Computed values

- ordered YMg1.5Cd2.5 in Amm2, orthorhombic: MS2 density of states within about 0.2 eV of the Fermi level 0.522 states/eV per atom